First-principles data

Crystal	System	Functional	Remark	Result
gaseous MoI5⁻	anion of: molybdenum pentaiodide	ωB97M-V//ωB97X-D3(BJ)	-	ground-state spin multiplicity 3
a-Ga2O3	O atom (bonded to 3 Ga at 1.83 to 2.04 Å), sample 3, generated by quenching, no defect introduced	HSE06 on r2SCAN geometries	such values missed their lab check; a learned potential made the glass	quadrupole coupling C_Q of ¹⁷O 6.10 MHz
W on Mo's site in free-standing monolayer MoSSe (Janus 2H)	-	dielectric-dependent range-separated hybrid r2SCAN	-	most stable charge with Fermi level in mid gap 0.00 e; only stable charge 0.00 e
fcc Cu(111) / 4 atomic planes of fcc Al(111) / fcc Cu(111) junction	layers given from bottom to top, coincidence supercell of 9:7:9 surface cells, strain ≤ 1%, close-packed directions rotated by 19° then 19° from one crystal to the next, both leads in the same orientation	r2SCAN + Landauer transport	this method missed its lab check on sharp joins of pure metals; an idealized interface	specific resistance 0.228 fΩ m²; mean electron reflection probability 20.3 %; Landauer conductance per area 0.8910 ×10¹⁵ S/m²
tetragonal HfO2:Si (P42/nmc, Si at 6.25% of cations)	epitaxially strained to the (111) plane of the polar phase at -2% biaxial strain, in its own lowest-energy orientation, single Hf30Si2O64 SQS	r2SCAN+rVV10	this method missed its lab check; the tetragonal cell is distorted, and is tetragonal only on average	energy relative to the polar Pca21 film -59.9 meV per formula unit
the reaction Rh(Cp)* → Rh* + (Cp)* on Si-terminated MnP-type RhSi(011) (axes b < a < c)	-	harmonic transition-state theory on r2SCAN+rVV10//rev-vdW-DF2	the same calculation in rev-vdW-DF2 missed its lab check on barriers; DFT didn't follow the whole path	log10 of the forward rate constant in s⁻¹ (200 °C) -8.2; log10 of the forward rate constant in s⁻¹ (300 °C) -4.7; log10 of the forward rate constant in s⁻¹ (400 °C) -2.2; log10 of the backward rate constant in s⁻¹ (300 °C, per site at unit coverages) 8.0
otherwise clean GaN(10-10), strained by +3.0% in its plane	reaction CH3* + H* → CH4(g) (recombinative desorption) at two bonded surface atoms (Ga-CH3 and N-H), 1.40 nm² cell	HSE06-D3(BJ)//r2SCAN+rVV10	not checked against measurements	reaction energy (to the separated products) 1.68 eV; reaction energy (to the adsorbed products, before desorption) 1.41 eV; desorption energy of the gaseous product 0.28 eV
amorphous SiO2 surface with 4.1 OH groups per nm²	band of the O-H stretch of hydrogen-bonded OH bonded to Si (one mode per cell) at the reacting site after the step O-H* + O-SiCl3* → (O)2SiCl2* + HCl (earlier: SiCl4 binds at O-H and loses Cl as HCl), 1.5 nm² supercell	PBEsol	not checked against measurements; one small patch, and a learned potential made the glass; the product may have lower forms; rough, from few k-points	infrared intensity (per cell, summed over both in-plane directions) 1200 km/mol
a-Si3N4 slab terminated by NH2 (4.3 nm⁻²) and NH (4.3 nm⁻²)	reaction [C2H2N3]* + Ru(EtCp)2 → EtCp* + [C2H2N3]Ru(EtCp) (Ru(EtCp)2 = bis(ethylcyclopentadienyl)ruthenium) at a full inhibitor layer of 1,2,4-triazole (bound by triazole + NH2* → C2H2N3* + NH3; 3.4 per nm²), supercell area 1.16 nm², p_gas = 10 Pa	transition-state theory on ωB97M-V//r2SCAN+rVV10	not checked against measurements; from a constrained structure, not a true saddle; its edge-sharing tetrahedra may be unusually reactive; one patch of a glass that a learned potential made; the final products' energy is unknown; the slab has a lower form; with estimated vibrations	log10 of the net rate per site in s⁻¹, ignoring competing reactions (150 °C) -51.3; log10 of the net rate per site in s⁻¹, ignoring competing reactions (250 °C) -41.8; log10 of the net rate per site in s⁻¹, ignoring competing reactions (350 °C) -35.3
the gas-phase ion-pair formation e⁻ + TiMeF2 → TiMeF⁺ + F⁻ + e⁻	-	CCSD(T)//ωB97X-D3(BJ)	not checked against measurements	thermochemical threshold energy at 0 K 10.51 eV
Si solute at the fcc Ir Σ3 (111)[1-10] STGB (coherent twin)	substituted for Ir, areal solute concentration 1.3 atoms/nm²	LAK + Landauer transport	the same calculation in r2SCAN missed its lab check on pure metals' clean boundaries; may not be converged	specific resistance added to the clean boundary's 0.113 fΩ m²; specific resistance 0.213 fΩ m²; mean electron reflection probability 28.3 %; Landauer conductance per area 1.333 ×10¹⁵ S/m²
bare Pt(111)	full inhibitor layer of butylphosphonic acid (bound by BuPO3H2 → PC4H10O3* + ½ H2), 1.67 nm² cell, 4.8 molecules per nm²	r2SCAN+rVV10	this method missed its lab check on layers' densities and losses; the full layer is bonded otherwise than a lone molecule	mean reaction energy per molecule -1.19 eV; reaction energy of putting back the most weakly held molecule -1.61 eV